DFT results

| formula | case | functional | remark | Nb 3d5/2 XPS peak shift in binding energy, referenced to Nb with 5 bonded F neighbours in NbF5 vapour [eV] |
|---|---|---|---|---|
| amorphous SiO2 bearing 4.1 OH groups per square nanometer | Nb atom (in F3Nb; bonded to 3 F, and to 3 O of the surface) of the adsorbed product of the step O-H* + O-NbF4* → (O)2NbF3* + HF (earlier: NbF5 monomer binds at O-H and loses F as HF), coverage 0.69 × 10¹⁴ cm⁻² | PBEsol ΔSCF on r2SCAN+rVV10 geometries | not checked against measurements; one small patch, and a learned potential made the glass; the surface is metastable, as it has a lower form; the product may have lower forms; less sure, as electrons probably drifted into a level that the hole pulls down; less sure for a transition metal in a compound | -2.36 |